Computed values

Sn3Si5 in Cmm2, +1% uniaxial strain along [100] / GFN1-xTB (tight binding) / V/N: 24.6 Å3/atom
RbCaBr2I in Pmma, -1.2% uniaxial strain along [001] / PBE / V/N: 40.8 Å3/atom
ScYSi2O7 in C2, no. 5, -1% biaxial strain in the (001) plane / PBE / strain-induced change in total energy: 1.873 meV/atom / average in-plane stress (σxx + σyy)/2 (tensile > 0): -2.209 GPa
SnFe4Ti2C in P4/mmm, no. 123, at 10 GPa / PBE / V/N: 11.5 Å3/atom
gallium monoselenide (GaSe), freestanding sheet, +0.5% uniaxial strain along a shortest lattice vector / PBEsol / electron affinity χ: 3.82 eV
SiSn in P6_3/mmc, no. 194 / revPBE / ΔEf: 0.43 eV atom⁻¹
CoCs3Br5 in I4/mcm, no. 140, +2% biaxial strain in the (001) plane / PBE+U / max. atomic spin moment ms: 2.636 μB
AgNS3 in R3c, no. 161 / PBE / theoretical bandgap energy: 0.00 eV
TaTi6Sc in P-6m2, no. 187 / PET-OMAD-S (machine-learned potential) / lowest Γ-point phonon frequency excluding acoustic modes (imaginary reported as negative): 70.33 cm^-1
AlIn4N5 in C2/m, no. 12, -1% biaxial strain in the (001) plane / PBEsol / theoretical minimum direct energy gap: 0.908 eV
InGaAl2Sb4 in P1, Cm order with 46% unlike pairs / r2SCAN+D3(BJ) / theoretical bandgap energy: 0.80 eV
PtNbS2Se2 in P3m1, no. 156 / PBE+D3(BJ) / mass density: 6.991 g cm⁻³ / average nearest-neighbor distance: 2.496 Å / lattice parameter along the a axis: 3.512 Å / c: 11.34 Å / ⟨dNN⟩ (Nb site, 6-fold coordination): 2.506 Å